Calculated properties

According to r²SCAN, a film, in (001) orientation, of barium tin oxide Ba2SnO4 (about 13 Å thick) has an E_vac − E_VBM of 3.88 eV.

According to GGA-PBE, ordered Al0.5Ga0.5N (11-20) [No. 156] (9.5 Å film) has an E_vac − E_VBM of 5.80 eV.

At the HSE06@PBE level, the (110) surface plane of beryllium zinc oxide BeZnO2 [No. 122] (4.6 Å film) shows an E_vac − E_VBM of 7.65 eV.

At the r²SCAN+D3(BJ)-ATM level, a nanosheet of In3TeSeS [No. 8] (1 layer) (remark: doubtful) shows an E_vac − E_VBM of 6.03 eV.